{"formula": "amorphous In-Ga-Zn-O (In:Ga:Zn = 5:1:6)", "case": "In atom (with a share of the trapped electrons; neighbours O at 2.15, 2.17 and 2.18 Å; nearest metal Zn at 2.67 Å; 4.34 Å from the defect) at interstitial H (charge -1; as a hydroxyl; nearest metals In at 2.6 Å, In at 2.7 Å, In at 2.7 Å, Zn at 2.8 Å and Ga at 2.9 Å)", "xc": "r2SCAN", "remark": "not checked against measurements; a learned potential made the glass; metals trap two of the electrons, and in HSE06 such forms are almost never as stable as charge +1; includes a lasting rearrangement of the glass; without the cell's charged background, about 0.2 eV higher per unit of positive charge; with the core hole its sign may differ", "initial-state In 1s binding-energy shift (relative to its element's mean in the defect-free film) [eV]": 0.44, "initial-state In 1s binding-energy shift (relative to the same atom without the defect) [eV]": 0.77}
{"formula": "hydroxylated m-HfO2(-111) with terminal and bridging OH coverages of 2.3 and 2.3 nm⁻²", "case": "Hf atom (bonded to 4 F, and to 2 O of the surface) of intact adsorbed HfF4, coverage 0.76 × 10¹⁴ cm⁻²", "xc": "r2SCAN ΔSCF on r2SCAN+rVV10 geometries", "remark": "its lab check passed, but had no case like this; its calibration, in a metal, may not carry over; less sure for a transition metal in a compound", "core-level Hf 4f7/2 binding energy (from the vacuum level of the adsorbate-free surface, calibrated to one measured line) [eV]": 22.31}
{"formula": "single Ru atom adsorbed on a suspended 2H-WS2 monolayer", "xc": "dielectric-dependent range-separated hybrid r2SCAN", "most stable charge with Fermi level in mid gap [e]": 0.00, "highest stable charge [e]": 1, "lowest stable charge [e]": -1}
{"formula": "zinc blende aluminium antimonide", "case": "O replacing Sb, defect charge -1, O in a relaxed off-site position, scattering by free carriers excluded, 1e20 defects per cm³", "xc": "r2SCAN + T-matrix and Boltzmann transport", "remark": "this method missed its lab check on dopants that give free carriers; the defect's scattering is probably a little low", "mean phonon-defect scattering rate from the force-constant change alone (0.5 THz) [ns⁻¹]": 1.6, "mean phonon-defect scattering rate from the force-constant change alone (1 THz) [ns⁻¹]": 91, "mean phonon-defect scattering rate from the force-constant change alone (1.5 THz) [ns⁻¹]": 67, "mean phonon-defect scattering rate from the force-constant change alone (2 THz) [ns⁻¹]": 73, "mean phonon-defect scattering rate from the force-constant change alone (3 THz) [ns⁻¹]": 110}
{"formula": "silicon dangling bond with three oxygen back bonds near the interface between SiO2 and Si(001) (model 2)", "case": "2.6 Å into the amorphous SiO2 from interface 1, total charge 0, reaction: Si-H + NH3 → Si-NH2 + H2", "xc": "HISS + transition-state theory with a kT/h prefactor", "remark": "one path at one site in one model; an end point may not be fully relaxed; more than one step, with one saddle converged; not checked against measurements", "log10 of the zero-point-corrected forward rate per second (at 125 °C)": -13.2, "log10 of the zero-point-corrected forward rate per second (at 400 °C)": -2.3, "log10 of the zero-point-corrected reverse rate per second (at 125 °C)": -19.0, "log10 of the zero-point-corrected reverse rate per second (at 400 °C)": -5.8}
{"formula": "dimerized Ge(100) slab (2×1 reconstruction, one terminal H per dimer atom)", "case": "gain peak (mostly the antisymmetric C-H stretch of CH3 bonded to N; the lower in wavenumber of 2 such) in the infrared difference spectrum (after less before, reacting groups only, field normal to the surface, 20 cm-1 line width) of the step Ge-H* + Hf(NMe2)4 → Ge-Hf(NMe2)3* + HNMe2, computational cell 1.3 nm² in area", "xc": "r2SCAN+rVV10", "remark": "not checked against measurements; this method's intensities are noisy on Si and Ge, and weak ones by twofold or more; the product may have lower forms", "infrared intensity gained (per cell, as that of one line of the same height) [km/mol]": 100}
{"formula": "aluminum- and titanium-doped Pca2_1 HfO2 with the two dopants on 12.5% and 6.25% of the cation sites respectively and 3.12% of the O sites vacant for charge compensation", "case": "stress-free, one Hf26Al4Ti2O62 SQS, most favourable unconstrained ferroelectric reversal path identified in a cell of 32 f.u.", "xc": "r2SCAN+rVV10", "remark": "the polar phase is strongly distorted", "volume per cation site (at the transition state) [Å³]": 32.04, "calculated band gap (at the transition state) [eV]": 3.58}
{"formula": "nickel monoaluminide", "sg": "Pm-3m", "case": "randomly located aluminum vacancy defects (V_Al), mean over directions with stationary atoms, defect-to-lattice-site ratio 6.1:100, or 12% of the aluminum positions", "xc": "PBEsol + Kubo-Greenwood", "remark": "not checked against measurements", "residual resistivity [μΩ cm]": 22.2, "residual resistivity per defect concentration [μΩ cm per % of sites]": 3.6}
{"formula": "ruthenium monoaluminide", "sg": "Pm-3m", "case": "unsupported (110) film with a thickness of 1.05 nm, made, 5-atomic-layer slab, ordered H adsorption on the top side at a coverage of 7.9 × 10¹⁴ atoms/cm²", "xc": "RPBE on rescaled r2SCAN geometries", "remark": "functionals differ widely on its moments", "largest atomic magnetic moment [μB]": 0.00}
{"formula": "α-cristobalite SiO2(101) with 4.9 single silanols per nm²", "case": "etch step (*O)2SiF2 + CH3F(g) → (*O)SiF3 + *OCH3 (CH3F breaking the Si-O back bond; once the site has reacted with 1 HF), 1.63 nm² cell", "xc": "RPBE//r2SCAN+rVV10", "remark": "not checked against measurements", "adsorption energy before reaction (negative if bound) [eV]": -0.05, "reaction energy (from the separated reactants to the product) [eV]": 0.40}
{"formula": "Fe-doped polar orthorhombic ZrO2 (Pca2₁) with Fe on 12.5% of cation sites and charge-compensating vacancies on 3.12% of O sites", "case": "fully relaxed, one Zr28Fe4O62 special quasirandom structure (SQS), single-domain, x_1 along the long axis and x_3 along P, with P referenced to fluorite", "xc": "r2SCAN+rVV10", "remark": "not checked against measurements", "piezoelectric constant d33 [pm/V]": -2.2, "piezoelectric constant d31 [pm/V]": -2.2, "piezoelectric constant d32 [pm/V]": -4.4, "piezoelectric constant d15 [pm/V]": -2.2, "piezoelectric constant d24 [pm/V]": 10.8, "piezoelectric constant d33,f of a clamped film (along c) [pm/V]": -4.24}
{"formula": "gas-phase reaction RuCp(allyl)(CO) + NH3 → RuCp(NH2)(CO) + propene", "xc": "ωB97M(2)//PBE0-D3(BJ)", "remark": "not checked against measurements", "reaction enthalpy at 298 K [kJ/mol]": 105.0}
{"formula": "GaN (wurtzite), Mg content 12.5% and Zr content 12.5% of cation sites", "case": "σ = 0, single SQS configuration, Ga36Mg6Zr6N48", "xc": "LDA", "remark": "not checked against measurements", "electromechanical coupling kt² [%]": 9.7}
{"formula": "silicon (100) surface in the 2×1 reconstruction with one hydrogen atom bonded to each dimer atom", "case": "N atom (in C6H18N3Zr; bonded to 2 C and Zr; one of 3 alike) of the adsorbed product of the step Si-H* + Zr(NMe2)4 → Si-Zr(NMe2)3* + HNMe2, coverage 0.85 × 10¹⁴ cm⁻²", "xc": "r2SCAN ΔSCF on r2SCAN+rVV10 geometries", "remark": "its lab check passed, but had no case like this; the product may have lower forms", "core-level N 1s binding energy (from the vacuum level of the adsorbate-free surface, calibrated to one measured line) [eV]": 402.95}
{"formula": "zinc blende gallium(III) arsenide", "sg": "F-43m", "case": "Bi replacing As, neutral charge state", "xc": "r2SCAN + T-matrix", "remark": "not checked against measurements", "resonant phonon-scattering frequency [THz]": 1.6}
{"formula": "Pca2_1 Hf0.5Zr0.5O2 (110) slab in vacuum (8 cation layers)", "case": "bare slab strained biaxially to -3%, with c as the polar axis and Hf planes alternating with Zr planes", "xc": "one-shot HSE06 on r2SCAN+rVV10 orbitals and geometries", "remark": "not checked against measurements; it may have no barrier to the lower form; only metastable; the k-mesh can miss a band edge", "ionisation energy (mean of both faces) [eV]": 6.24, "electron affinity (mean of both faces) [eV]": 1.23, "calculated band gap (counting any surface states) [eV]": 5.01}
{"formula": "low-density non-crystalline InGaZnO4 (mass density 5.53 g/cm³)", "case": "Ga atom (bonded to 4 O; 1.96 Å from the defect) at an O vacancy (charge +2; the missing O was bonded to 2 In, 1 Ga and 1 Zn; nearest metals Ga at 2.0 Å, Zn at 2.0 Å, In at 2.2 Å, In at 2.7 Å and In at 2.8 Å)", "xc": "HSE06 on r2SCAN geometries", "remark": "such values missed their lab check; a learned potential made the glass", "quadrupole coupling C_Q of ⁷¹Ga [MHz]": 5.9}
{"formula": "second transition state in the aqueous cleavage of the Si-N bond of Si(NH2)-NH at a corner of the cage Si4(NH)6, whose other corners bear H (a cluster model of silicon nitride) by F⁻", "case": "3 further explicit waters, etchant at 1 mol/L, associative path; at this point: H transfer", "xc": "ωB97M-V/SMD//B3LYP-D4", "Si-N Wiberg bond order (bond to the leaving group)": 0.66, "intrinsic atomic orbital charge on the central Si [e]": 1.71, "intrinsic atomic orbital charge on the leaving N [e]": -1.17}
{"formula": "4H-SiC", "sg": "P63mc", "case": "B on C's site next to O on C's site, in its lowest form at each charge", "xc": "HSE06", "remark": "not checked against measurements", "lowest principal value of the elastic dipole (positive if it expands the crystal) (charge -1, Fermi level at the valence band top) [eV]": -5.2, "middle principal value of the elastic dipole (positive if it expands the crystal) (charge -1, Fermi level at the valence band top) [eV]": 12.2, "highest principal value of the elastic dipole (positive if it expands the crystal) (charge -1, Fermi level at the valence band top) [eV]": 26.0}
{"formula": "amorphous GeS2", "case": "reaction Ge-S + H2O → Ge-OH + H-S of one molecule with one Ge-S bond, mean over 3 typical bonds", "xc": "r2SCAN+rVV10", "remark": "this method missed its lab check on reaction energies; a learned potential made the glass", "reaction energy (from the free gas and the empty glass, negative if favourable) [eV]": 0.33}
{"formula": "decomposition of surface-bound CHC to surface-bound C2 and hydrogen adatom on Mo(321)", "xc": "rev-vdW-DF2", "remark": "not checked against measurements", "reaction energy (each species adsorbed separately) [eV]": -0.21}
{"formula": "w-Al0.86Sc0.14N(0001) capacitor (Cu(111) electrodes, shorted, V = 0)", "case": "MFM stack with abrupt interfaces, single-domain FE of 8 cation layers, lower-fraction cation in ordered zigzag chains, FCC copper strained to the FE lattice", "xc": "RPBE on r2SCAN+rVV10 geometries", "remark": "not checked against measurements", "out-of-plane electric field in the film (negative if it opposes the polarization) [MV/cm]": -0.5}
{"formula": "decomposition of surface-bound Al(CH3)Cl2 to surface-bound Al(CH3)Cl and chlorine adatom on Ru(0001)", "xc": "harmonic transition-state theory on r2SCAN+rVV10//rev-vdW-DF2", "remark": "the same calculation in rev-vdW-DF2 missed its lab check on barriers; a bond is so stretched that an adsorbate may be little more than its pieces; the path may not begin at the reactant's pose; no saddle, as the path falls straight to the products", "log10 of the forward rate constant in s⁻¹ (200 °C)": 11.0, "log10 of the forward rate constant in s⁻¹ (300 °C)": 11.2, "log10 of the forward rate constant in s⁻¹ (400 °C)": 11.3}
{"formula": "isolated neutral Ne–Cl diatomic system", "case": "zero of energy at infinitely separated atoms, lowest electronic state obtained", "xc": "scalar-relativistic MP2", "remark": "not checked against measurements", "interaction energy (0.45 Å apart) [eV]": 624.0, "interaction energy (0.5 Å apart) [eV]": 480.2, "interaction energy (0.6 Å apart) [eV]": 271.4, "interaction energy (0.7 Å apart) [eV]": 155.0, "interaction energy (0.8 Å apart) [eV]": 92.07, "interaction energy (0.9 Å apart) [eV]": 57.09}